{"compound": "YPdPt", "space_group": "Cmcm", "method": "r2SCAN meta-GGA", "R at λ = 450 nm [%]": 50, "R at λ = 550 nm [%]": 46, "R at λ = 633 nm [%]": 50, "R at λ = 650 nm [%]": 52}
{"compound": "monoclinic Be3(AsO4)2", "space_group": "C2/c, #15", "method": "r²SCAN shifted to the HSE06 gap", "RI (long-wavelength limit)": 1.68, "ε_∞": 2.83, "real refractive index (589 nm)": 1.70, "long-wavelength birefringence": 0.036, "Δn(589 nm)": 0.037, "Abbe number": 66}